First-principles data

r²SCAN-L gives Zr4AlCdC2 in P-6m2 (remark: doubtful: it includes the strain energy of another functional's geometry) a formation enthalpy of -0.7 eV atom⁻¹.